Calculated properties

Hf₂S₈SnV [P2/m, #10], v(Hf)⁰, 36-atom cell | r2SCANh | calculated width of the largest electronic gap close to EF: 0.622 eV | net magnetic moment of the simulation cell (spin only): 1 Bohr magnetons | maximum local spin moment: 0.293 Bohr magnetons